Calculated properties

[LAK on r2SCAN geometries] InGaZnO4 (amorphous, low density, 5.24 g/cm³), O atom (bonded to 2 Ga and 1 Zn; 2.80 Å from the defect) at an O vacancy (charge +2; the missing O was bonded to 2 In and 1 Zn; nearest metals In at 2.0 Å, In at 2.1 Å, Zn at 2.3 Å, Ga at 3.1 Å and Zn at 3.2 Å) (remark: such values missed their lab check; a learned potential made the glass; includes a lasting rearrangement of the glass; the sign means little, as η is near 1): quadrupole coupling C_Q of ¹⁷O = -2.73 MHz